Calculated properties

rev-vdW-DF2 gives the reaction RhO(MeCp)* → RhO* + (MeCp)* on Rh(100) a TS Rh···C distance (bond cleavage) of 2.85 Å, an absolute value of the transition-state imaginary frequency, frozen slab of 85 cm^-1, a net charge on the adsorbate at the saddle point (Bader partitioning) of -0.76 e and a ΔZPE‡ (forward) of -0.02 eV.
r2SCAN on HSE06 geometries gives an Ag atom occupying a Zr lattice site (Ag_Zr) in monoclinic ZrO2 (charge 0, spin 1/2, about C1 symmetry, nucleus: O with 2 Zr at 2.08 to 2.12 Å and 1 O at 2.36 Å, with the most spin) (remark: a lower, rearranged state exists; in a test radical the isotropic part was over 25% off the all-electron value) an isotropic hyperfine parameter a for ¹⁷O of -87.4 MHz and an electron–nuclear dipolar coupling constant T for ¹⁷O (A∥ = A_iso + 2T) of -111 MHz.
r2SCAN+rVV10 gives a polar orthorhombic Hf0.5Zr0.5O2(111) thin film (space group Pca2_1) with rhodium (111) top and bottom electrodes shorted together (6 cation planes thick, ordered alloy, fcc Rh strained to fit the film, abrupt single-domain model, polarization counted from cubic fluorite, with 1 O added for each outermost cation at its top interface, polarized away from the top interface, planes counted from the interface that the polarization points away from) (remark: not checked against measurements) an out-of-plane polar displacement of cations relative to anions in cation layer 1 of 0.20 Å, an out-of-plane polar displacement of cations relative to anions in cation layer 2 of 0.12 Å, an out-of-plane polar displacement of cations relative to anions in cation layer 3 of 0.13 Å, an out-of-plane polar displacement of cations relative to anions in cation layer 4 of 0.14 Å, an out-of-plane polar displacement of cations relative to anions in cation layer 5 of 0.13 Å and an out-of-plane polar displacement of cations relative to anions in cation layer 6 of 0.18 Å.
r2SCAN+rVV10//rev-vdW-DF2 gives the surface reaction SiHCl3_ad → SiCl3_ad + H_ad on Si-terminated MoSi2(112) (tetragonal phase) in the presence of 19.4 coadsorbed Mo per nm² (supercell area of 1.24 nm²) (remark: the same calculation in rev-vdW-DF2 missed its lab check on clean surfaces' barriers; an adsorbed state may be short-lived; it may split as it lands; the path may rise further; only an estimate, as no saddle converged; further bonds break past the saddle) a forward activation barrier from the adsorbed reactant of 0.23 eV.
DFT (r2SCAN) gives a N interstitial complexed with a Ga atom occupying an Al lattice site (N_i–Ga_Al) in AlN (charge +3, C1 symmetry, local vibrational mode: the only one, mainly a stretch of N-N) (remark: the structure may be metastable in r2SCAN) a harmonic ¹⁴N → ¹⁵N isotope shift for the defect N atom of -34.2 cm^-1 and a ¹⁴N → ¹⁵N isotope shift of the harmonic frequency for an N atom 1.13 Å from the defect N atom of -37.5 cm^-1.
transition-state theory on rev-vdW-DF2//r2SCAN+rVV10 predicts that the etch step (*O)2Si(OH)2 + H2O(g) + H2O(g) → (*O)Si(OH)3 + *OH + H2O(g) (H2O breaking the Si-O back bond, with a second H2O as the proton's relay; once the site has reacted with 1 H2O) on α-quartz SiO2(10-10) with 7.6 vicinal silanols per nm² (cell area 1.31 nm²) (remark: r2SCAN+rVV10 missed its lab check on barriers; a higher saddle may lie on the way) has a log10 of the forward rate constant (s⁻¹) at 25 °C, starting from the adsorbed reactant of -14.5, a log10 of the forward rate constant (s⁻¹) at 250 °C, starting from the adsorbed reactant of -3.6 and a log10 of the forward rate constant (s⁻¹) at 600 °C, starting from the adsorbed reactant of 2.1.
rev-vdW-DF2//r2SCAN+rVV10 predicts that the reaction SiMe3(NMe2) → SiMe3* + NMe2* (dissociative adsorption) on bare Ti(0001) surface (1.19 nm² supercell) (remark: not checked against measurements; its electronic state is in doubt; r2SCAN+rVV10's magnetism here may be an artefact) has an overall reaction energy, from the separated reactants to the product of -2.18 eV and a product energy referenced to the separated reactants, at the energetically preferred site found of -2.12 eV.
G0W0@ωB97X-D3(BJ)//ωB97X-D3(BJ) predicts that gaseous RuF2(CO)4 (name: tetracarbonyldifluororuthenium) (remark: not checked against measurements) has an electron binding energy of occupied level 13, numbered downward from the highest with degenerate levels taken together of 20.7 eV, an electron binding energy of occupied level 14, numbered downward from the highest with degenerate levels taken together of 33.0 eV and an electron binding energy of occupied level 15, numbered downward from the highest with degenerate levels taken together of 36.4 eV.
transition-state theory with Eckart tunneling on r2SCAN-D4//ωB97X-D3(BJ) predicts that the protonolysis reaction MoCl2F3(g) + HF(g) → MoClF4(g) + HCl(g) (remark: the same calculation in ωB97M-V missed its lab check on rates) has a log10(k_∞/cm³ molecule⁻¹ s⁻¹) at 100 °C of -11.5, a log10(k_∞/cm³ molecule⁻¹ s⁻¹) at 200 °C of -11.9, a log10(k_∞/cm³ molecule⁻¹ s⁻¹) at 300 °C of -12.2 and a log10(k_∞/cm³ molecule⁻¹ s⁻¹) at 400 °C of -12.3.
DFT (PBEsol) predicts that the In–vacancy pair (V_Ta–In_Ta) in body-centered cubic Ta (at the energy minimum of the migration path) (remark: a rival form or path lies close; this method missed its lab check) has a minimum principal component of the elastic dipole tensor (positive = expansive) of -8.0 eV, a middle principal value of the elastic dipole tensor P_ij (positive = expands the crystal) of -5.9 eV and a largest principal value of the elastic dipole tensor (positive for lattice expansion) of -5.9 eV.
hybrid DFT (HSE06) predicts that an interstitial O atom complexed with a substitutional Si atom (O_i–Si_Ge) in Ge (ground-state structure at each charge state q) has a minimum principal component of the elastic dipole tensor for q = 0 (positive = expansive) of 0.7 eV, an intermediate principal elastic dipole component, charge 0 (sign convention: positive = expansive) of 1.0 eV and an elastic dipole tensor, max. principal value (q = 0, > 0 for expansion) of 13.4 eV.
hybrid DFT (HSE06) predicts that Pt on Zn's site in wurtzite ZnO in P63mc (in its lowest form at each charge) (remark: the spin is unsure; not checked against measurements) has a defect level E(+1/0) − E_v, hydrostatic strain with ΔV/V₀ = -1.5% of 1.818 eV, a defect level E(+1/0) − E_v, hydrostatic strain with ΔV/V₀ = +1.5% of 1.823 eV, a (+1/0) charge transition level above the VBM at -2% biaxial strain in the (001) plane of 1.857 eV, a (+1/0) charge transition level above the VBM at +2% biaxial strain in the (001) plane of 1.784 eV, a CTL (+1/0) from the valence band edge at -1% strain, [100] uniaxial loading, most favourable orientation of 1.819 eV and a CTL (+1/0) from the valence band edge at +1% strain, [100] uniaxial loading, most favourable orientation of 1.817 eV.
rev-vdW-DF2//r2SCAN+rVV10 predicts that Hf(NMe2)4 adsorbed on fluorinated anatase TiO2(101), with 5.2 terminal F and 5.2 bridging F per nm² (coverage 0.86 per nm², intact) (remark: not checked against measurements; its spin isn't that in which it was relaxed; the gap nearly closes, so it's sensitive to the cell and method; at best metastable, as a reacted form is lower in r2SCAN+rVV10) has an E_slab+ads − E_slab − E_ads,free of -1.74 eV.
RPBE on r2SCAN geometries predicts that one impact of a neutral 50 eV Ar atom on monolayer of MoS2 (incident at 75° from the normal, on a line that passes 1.18 Å from S at the top and 0.63 Å from S at the top, slab at 0 K, at the moment of the greatest force on the projectile) (remark: not checked against measurements; one trajectory, not a mean) has an E_pot − E_pot(slab at rest, projectile at ∞) of 6.43 eV.
DFT (r2SCAN) predicts that an O atom (bonded to 2 In and 1 Ga; to 2 In and 2 Ga without the defect; 2.26 Å from the defect) at an O vacancy (charge +2; the missing O was bonded to 1 In, 1 Ga and 2 Zn; nearest metals Ga at 2.1 Å, Zn at 2.4 Å, In at 2.6 Å, Zn at 2.8 Å and In at 3.1 Å) in a-In–Ga–Zn–O with cation ratio In:Ga:Zn = 2:1:2 (remark: not checked against measurements; a learned potential made the glass; includes a lasting rearrangement of the glass; without the cell's charged background, about 0.2 eV higher per unit of positive charge; with the core hole its sign may differ) has an initial-state O 1s core-level shift (CLS) from the mean O binding energy in the defect-free film of -0.11 eV and an initial-state oxygen 1s core-electron binding energy minus that of the same atom without the defect of -0.29 eV.
hybrid DFT (HSE06) predicts that a Sn atom occupying a Hf lattice site complexed with a C atom occupying an O lattice site (Sn_Hf–C_O) in monoclinic HfO2 in P21/c, monoclinic (O site with 3 Hf ligands, mean bond length 2.08 Å, net spin moment 1 μB when the charge is +1 and 2 μB when it is 0) (remark: one charge is never the lowest (negative U); the spin is unsure; one vibration describes it poorly; from an extrapolated curve; such values missed their lab check) has a Huang–Rhys factor on the q = 0 potential energy surface, starting from the q = +1 structure of 110.
HSE06 on r2SCAN geometries gives bulk GaP (F-43m) in which 3.12% of the gallium sites are occupied by silicon (impurity density 7.7×10²⁰ cm⁻³) (periodically repeated neutral dopants, lattice constants fixed at the undoped r2SCAN values, no SOC) (remark: not checked against measurements) a rigid-band Fermi level above the CBM of the pristine host at the same electron density of 0.228 eV and a density of states at E_F with the host bands unperturbed and E_F shifted to give the same electron concentration of 5.3e+21 per eV per cm³.
r2SCAN with half a core hole predicts that an O atom (neighbours Zn at 1.81 Å (which has 4 O), Zn at 1.84 Å (4 O), Zn at 1.91 Å (5 O)) in amorphous gallium-zinc oxide (2:1 Ga:Zn) (defect-free quenched configuration #2, spectral broadening 1 eV, measured ZnO peak used as the energy calibration standard) (remark: such values missed their lab check; a learned potential made the glass) has a rising-edge energy at 0.25 Mb in the O K-edge absorption spectrum of 531.48 eV, a centroid energy of the O K-edge absorption spectrum between 528 and 548 eV of 539.46 eV, an O K-edge NEXAFS peak position (1st of 4) of 534.9 eV, an O K-edge photoabsorption peak location (no. 2 of 4) of 537.4 eV, an O K-edge photoabsorption peak location (no. 3 of 4) of 539.4 eV and an oxygen K-edge absorption peak energy (4th of 4 peaks) of 545.4 eV.
r2SCAN+rVV10//rev-vdW-DF2 predicts that the reaction CH3CH* → CH2CH* + H* on Hf/N-terminated HfN(100) (remark: not checked against measurements) has a reaction energy with each species adsorbed separately of -0.28 eV.
binary-encounter-Bethe (BEB) theory on G0W0 levels//ωB97X-D3(BJ) predicts that gaseous Hf(EtCp) (name: (ethylcyclopentadienyl)hafnium) (remark: not checked against measurements) has an electron-impact ionisation rate coefficient for Maxwellian electrons at kT = 2 eV of 4.4e-15 m³/s, an electron-impact ionisation rate coefficient for Maxwellian electrons at kT = 3 eV of 1.8e-14 m³/s, an electron-impact ionisation rate coefficient for Maxwellian electrons at kT = 5 eV of 6.6e-14 m³/s and an electron-impact ionisation rate coefficient for Maxwellian electrons at kT = 10 eV of 2.3e-13 m³/s.
r2SCAN+rVV10 predicts that wurtzite AlN with In on 4.17% of the cation sites and Gd on 4.17% of the cation sites (stress-free, one quasi-random Al44In2Gd2N48 cell, uniform polarization reversal through the layered hexagonal structure) (remark: not checked against measurements) has an energy barrier to polarisation reversal, ΔE_b of 249.0 meV per formula unit, an energy of the switched state relative to the initial state, with the dopant sites unchanged of 2.0 meV per formula unit and a half the switched polarization along c of 129.9 μC cm⁻².
PBE0-D3(BJ)//ωB97X-D3(BJ) predicts that the gas-phase dissociative ionization e⁻ + SiMe3(SMe) → SiMe3 + SMe⁺ (rearranged) + 2 e⁻ (remark: not checked against measurements) has a 0 K thermochemical limit for the reaction of 11.74 eV.
PBEsol on r2SCAN+rVV10 geometries predicts that anatase TiO2 co-doped with 1 B on Ti and 1 F on O sites per 16 formula units (most stable of the configurations tested, unstressed, P1 space group, axes in the ideal anatase setting with a ≤ b) (remark: not checked against measurements) has a ⟨Z*_aa⟩ of O of -3.11 e, an average Born effective charge of O along the b axis of -2.93 e, a Born effective charge along c averaged over all O ions of -2.80 e, a ⟨Z*_aa⟩ of F of -0.86 e, an average Born effective charge of F along the b axis of -3.97 e and a Born effective charge along c averaged over all F ions of -0.75 e.
rev-vdW-DF2 predicts that HCl on the Ni-terminated (100) surface of δ-Ni2Si (axes b < a < c) bearing 3.8 SiCl species per nm² (supercell area of 1.05 nm²) (remark: this method missed its lab check on clean surfaces) has a chemisorption or physisorption energy (negative if bound) of -0.72 eV.